Simulation summary

Ti2VAg (space group P42/mmc); r2SCAN+SOC; enthalpy of formation: 0.1 eV/atom
RbLiMoO4 (rubidium lithium molybdate) (space group I-4); GGA-PBEsol; mean atomic volume: 18 Å3/atom
SbInF6 (space group R-3); r2SCAN meta-GGA (remark: doubtful); mean atomic volume: 16 Å3/atom
K2Li2SnSe4 (space group C2/m); HSE12 (remark: without LO-TO splitting); highest phonon wavenumber at q = 0 (without LO–TO splitting): 431 cm^-1
Rh2ZnSi2 (space group P4/mbm); HSE06 hybrid DFT; lowest q = 0 optical phonon frequency ν_opt (minus sign if imaginary): -43.33 cm^-1
SrAg2GeS3Se (space group P1); PET-OMat-S+D3(BJ) (machine-learned potential); bulk elastic modulus: 48 GPa
Ti3RhNi2 (space group P4/mmm); r2SCAN meta-GGA; mass density: 7.290 g cm⁻³; mean nearest-neighbor separation: 2.584 Å; lattice parameter along the a axis: 2.991 Å; unit-cell edge length c: 9.266 Å; Ti-site bond distance averaged over the first neighbor shell: 2.759 Å
ordered MgMnSi0.75Ge0.25 (space group I4mm), +0.5% [110] uniaxial strain; HISS (remark: not the ground state; doubtful); mean atomic volume: 19 Å3/atom
Ti2CrH2 (space group I4/mmm); HSE06 hybrid DFT; enthalpy of formation: -0.1 eV/atom
ZnHgSeTe (space group P3m1), -3% biaxial strain in the (001) plane; r2SCAN meta-GGA; calculated band gap Eg: 0.0 eV
SnHg2Se2Te (space group Imm2); r2SCAN meta-GGA (remark: doubtful: it relaxed to a cell whose proportions differ from the given one's by over 8%); enthalpy of formation: -0.2 eV/atom
CsScO2 (space group R-3m); PET-MAD-S 1.6 (machine-learned potential); Hill shear modulus: 59.06 GPa; E_Hill: 147.5 GPa; elastic stiffness c11: 223.2 GPa; elastic stiffness c12: 68.99 GPa; elastic stiffness c13: 27.44 GPa; elastic stiffness c33: 196.0 GPa
In4N2PBi (space group P3m1); PET-OMat-S (machine-learned potential); lowest q = 0 optical phonon frequency ν_opt (minus sign if imaginary): 24.28 cm^-1
CaO (quicklime) (space group P63/mmc); HSE06+BSE; refractive index n at 589 nm with electron-hole interaction: 1.937; vs observed: CaO (lime, Fm-3m): refractive index = 1.84 (average index)
Ag3As11 (space group Cm), (001)-plane biaxial strain: +2%; MACE-MPA-0 (machine-learned potential) (remark: without LO-TO splitting); highest phonon wavenumber at q = 0 (without LO–TO splitting): 236 cm^-1
ordered Rb0.5K0.5TlBr2 (space group P2/m); r2SCAN+SOC (remark: doubtful); reciprocal of the direction-averaged inverse hole effective mass: 1.188 mₑ